Crystal	Symmetry	Theory	Result	observed
MgZn2Se3	Cc	r2SCAN	mean Bader charge on magnesium atoms 1.65 e; mean Bader charge on zinc atoms 0.84 e; mean Bader charge on selenium atoms -1.11 e	-
LiCe3(PO4)4	P1, No. 1	r2SCAN+U	energy above the hull (EAH) 0.0 meV/atom; density ρ 4.46 g cm⁻³	-
Ca2Ag6Al3	R-3c, No. 167	r2SCAN	computed E_g 0.00 eV	-
TiBr2	P-3m1	r2SCAN+U+rVV10	B/G 1.82; longitudinal acoustic velocity 2.87 km s⁻¹; shear sound velocity 1.62 km s⁻¹; average sound speed v_avg 1.80 km s⁻¹; Debye temperature θ_D 178 K; glass limit of κ_lat 0.38 W m⁻¹ K⁻¹	-
C14H15NO5S	Cc, No. 9	r2SCAN+rVV10 shifted to the HSE06 gap	refractive index n (λ → ∞) 1.79; high-frequency dielectric constant ε_∞ 3.19; refractive index at a wavelength of 589 nm 1.85; zero-frequency electronic birefringence Δn(0) 0.401; refractive-index anisotropy at 589 nm 0.504; V_d 14	-
YTiZn4	F-43m, No. 216	r2SCAN	magnetic moment per atom 0.44 Bohr magnetons per atom	-
Mn2Cu4InSn	R-3m	r2SCAN	reflectivity for light of wavelength 450 nm 46 %; reflectivity for light of wavelength 550 nm 47 %; reflectivity for light of wavelength 633 nm 50 %; reflectivity for light of wavelength 650 nm 51 %	-
RbNa2AcBr6	R3, No. 146	r2SCAN+rVV10 shifted to the HSE06 gap	refractive index n (λ → ∞) 1.72; high-frequency dielectric constant ε_∞ 2.95; refractive index at a wavelength of 589 nm 1.75; zero-frequency electronic birefringence Δn(0) 0.008; refractive-index anisotropy at 589 nm 0.008; V_d 34	-
MnFe2PtN	P4/mmm, No. 123	r2SCAN	Re(ε) at 633 nm 6.9; optical dielectric constant (imaginary part, 633 nm) 16	-
α-BiB3O6	C2	r2SCAN	DOS effective mass m_d* of the conduction band 0.88 m_e; conduction band effective density of states N_c at 300 K 2.1e+19 per cm³; E_CB2 − E_CB1 1.67 eV; hole mass 2.4 m_e; effective hole mass for density of states calculations 3.9 m_e; valence-band effective DOS at 300 K 1.9e+20 per cm³	-
TbOsB4	Pbam	r2SCAN	average interband ε₂ between 800 and 2500 nm 20	-
YCo	Pnma, No. 62	r2SCAN	magnetic moment per atom 0.00 Bohr magnetons per atom	YCo (amorphous): saturation moment per atom 0.3 μB (film, 4.2 K)
Tl2ZnGeTe4	I-42m, No. 121	r2SCAN+rVV10	nearest-neighbour Ge–Te distance 2.61 Å; nearest-neighbour Zn–Te distance 2.68 Å; shortest Tl–Tl bond length 3.41 Å	-
Y3NiRu	Pmmn	r2SCAN	computed E_g 0.00 eV	-
La3AuGe3	Imm2	r2SCAN	D(E_F) 0.40 per eV per atom	-
BaRh2Si2	I4/mmm	r2SCAN	cell volume per atom 20.6 A^3/atom	-
Cs2CdVBr6	Fm-3m	r2SCAN+U+rVV10	mean-field critical temperature 3.0 K; Curie-Weiss temperature θ_CW -9.0 K; total magnon bandwidth W_mag 1.0 meV; maximum magnon velocity 0.85 km s⁻¹	-
Rb2K3NaBr6	C2/m	r2SCAN+rVV10	hole effective mass at 2° from [101] 3.1 m_e; b-axis hole mass m_h,b 3.7 m_e; hole effective mass at 2° from [10−1] 4.1 m_e	-
Mn2Co	I4/mmm, No. 139	r2SCAN	cell volume per atom 12.5 A^3/atom	-
Ba2Cu(BO3)2	C2/m, No. 12	r2SCAN	hydrostatic pressure coefficient of the energy gap 11.9 meV/GPa; computed band gap volume deformation potential -0.67 eV; computed V(∂E_g^dir/∂V) -0.60 eV; d ln M/d ln V -0.02; bulk modulus −V(∂P/∂V) 56.2 GPa	-
RbCuPS4	I4/mcm	r2SCAN+rVV10	Rb 4p electron count per atom (filled states) 6.0; Rb 4p-band center vs. VBM (occupied states) -10.63 eV; Cu 3d electron count per atom (filled states) 9.5; Cu 3d-band center vs. VBM (occupied states) -2.84 eV; P 3p electron count per atom (filled states) 2.8; S 3p electron count per atom (filled states) 4.7	-
MnFeTe4	C2/m, No. 12	r2SCAN+rVV10	enthalpy of formation -0.21 eV/atom	-
Sr4Nb3O10(PO4)	P1, No. 1	r2SCAN + spin-orbit coupling	valence-band spin-splitting energy 0.00 meV; CB spin splitting 3 meV; coefficient α of the linear-in-k spin splitting in the conduction band 0.08 eV Å	-
LaAuSe	P4/nmm, No. 129	HSE06	computed E_g 0.00 eV	-